Calculated properties

According to r2SCAN, HfTi2W [Fm-3m] has a density ρ of 10.80 g/cc, a cohesive energy of 5.78 eV/atom and an electronic density of states at the Fermi level N(E_F) of 1.376 per eV per atom.